Q: What does DFT (r2SCAN) give for interstitial O at the asymmetric 77° grain boundary (9 -5 -4 -3)/(-3 8 -5 -7) in hcp Ru (site ranked 85 of 116 from the most stable by a learned potential, 1.09 solute atoms per nm²) (remark: not checked against measurements; may depend on the cell's size)?
A: The segregation energy from its most stable site in bulk Ru (negative if bound) is -0.42 eV.